Within r2SCAN meta-GGA, La2AuSi2 (space group C2/m) is found to have a mean distance from Au to its 3 nearest neighbours of 2.536 Å.